First-principles data

V₂Pd₂Pt (space group Immm) | r2SCAN | volume: 14.4 Å³ per atom
Pt₂Au₂IrO₅ (space group C2/m) | r2SCAN | volume: 13.6 Å³ per atom
TiTa2AgZnSn2Ge (space group P4bm) | r2SCAN | volume: 18.8 Å³ per atom
Bi2PdHfO6 (space group P21/c) | r2SCAN | density: 9.39 g/cm³ | energy above competing phases: 16 meV/atom | cohesive energy: 5.10 eV/atom
CrSn₃P₄ (space group R-3m) | r²SCAN+rVV10 | formation energy: -0.07 eV per atom
TcRu₃(012) (space group Pmmn) | r2SCAN | surface energy: 3.19 J/m²
Pd3Ge2O5 (space group C2/m) | r2SCAN | density: 8.13 g/cm³ | energy above competing phases: 50 meV/atom | cohesive energy: 4.58 eV/atom | states at Fermi level: 0.34 per eV per atom
LiO2 (space group R-3m), (01-12) surface | r2SCAN | surface energy: 0.37 J/m²
Ti₆CuGa (space group P4/mmm) | r2SCAN | formation energy: -0.20 eV per atom
LaYSiS5 (space group P21/c) | r²SCAN+rVV10 | formation energy: -1.83 eV per atom
Ti₃WN₆ (space group Fdd2) | r2SCAN | volume: 11.0 Å³ per atom
MgFe3O4 (space group Pmn21) | r²SCAN+U | largest atomic moment: 3.30 μB | magnetisation: 0.00 T | lead of parallel spins over the best other order: -57 meV per magnetic atom
BaPdAl₂O₅ (space group Pmmn) | r2SCAN | formation energy: -2.58 eV per atom
YSe₂F (space group Imma) | r²SCAN+rVV10 | density: 4.82 g/cm³ | energy above competing phases: 278 meV/atom | cohesive energy: 4.82 eV/atom
AlWO5 (space group C2221) | HSE06+D3 | formation energy: -2.27 eV per atom
ordered PdSe₀.₅S₀.₅ (space group P2₁/c) | r²SCAN+rVV10 | formation energy: -0.42 eV per atom
Bi₂SnSe₄ (space group R-3m) | r²SCAN+rVV10 | volume: 28.4 Å³ per atom
potassium ferrite(011) (space group Fdd2) | r2SCAN | surface energy: 0.61 J/m²
LiCu₃MnTeO₆ (space group C2) | r²SCAN+U | bulk modulus: 97 GPa
CeCoB₄ (space group Pbam), compare: structure | RPBE against the same structure relaxed again | energy in RPBE above the lower structure in its try's report: 60 meV per atom
Cs₂Cd₃S₆(110) (space group C2/c) | r²SCAN+rVV10 | ionization potential: 4.67 eV
InSnBSe₅ (space group P-1) | r²SCAN+rVV10 | formation energy: -0.38 eV per atom
Li₃La₃As₄(310) (space group I-43d) | r2SCAN | surface energy: 0.56 J/m²
Ni₃Pd₄Cu (space group P4mm) | PBEsol+DMFT at 600 K with a fixed double counting | magnetic ions' share of the states at the poorer edge of the gap by DMFT, taken as 0 if there is no gap or a wide band sets it: 0.00 %